First-principles data

Within r2SCAN+rVV10 with HSE06 band edges, a Ni dopant on a Sn site in 1T-SnSe₂ is found to have a zero-phonon energy for electron capture at a centre of charge +1 of 1.09 eV, a structural relaxation energy after a defect of charge +1 captures an electron of 0.12 eV, an emission maximum assuming radiative electron capture by a center of charge +1 of 0.98 eV and a spectral width of the emission at T = 300 K (e⁻ capture, initial q = +1) of 0.18 eV.